[SevenNet-l3i5 (machine-learned potential)] Y4Ag [I4/mmm]: volume = 29.5 Å³/atom
[PBEsol] La2RhSn4 [Amm2]: volume = 26.0 Å³/atom
[r2SCAN] ScNbFeGe2 [C2/m]: volume = 16.1 Å³/atom
[PET-OMAD-S (machine-learned potential)] Pd3Tl2SeS [R3m]: volume = 19.8 Å³/atom